Computed values

rhombohedral scandium indium gallium oxide ScIn2GaO6 in R3, under biaxial strain of +1.5% in the (0001) plane
functional: HSE06 hybrid DFT
calculated min. direct gap: 3.999 eV